First-principles data

- monoclinic HfO2 (space group P21/c), La on Hf's site next to a vacancy of O, on the O site with 3 Hf neighbours at a mean 2.08 Å, net spin 1 μB at charge +2 and 0 μB at charge +1: DD-r2SCAN (remark: such values missed their lab check) classical (Franck-Condon) emission energy for radiative electron capture at charge +2 4.45 eV
- GaN, Cd-on-Ga substitution, total magnetic moment 1 μB for q = 0 and 0 μB for q = -1: HSE06 (remark: such energies were too low in their lab check) classical (Franck-Condon) emission energy for radiative electron capture at charge 0 2.31 eV, E_abs for hole photoemission to the valence band from q = 0 (vertical) 0.90 eV
- β-Si₃N₄ (space group P6₃/m), Ti interstitial defect, total magnetic moment 1 μB for q = -1 and 0 μB for q = -2: HSE06 (remark: one charge is never the lowest (negative U); a lower electronic state was found; such energies were too low in their lab check) classical (Franck-Condon) emission energy for radiative electron capture at charge -1 0.05 eV, Franck-Condon photoionization energy for electron release from charge -2 2.28 eV, photon energy of vertical emission on hole capture at charge -2, if radiative 3.49 eV, E_abs for hole photoemission to the valence band from q = -1 (vertical) 5.71 eV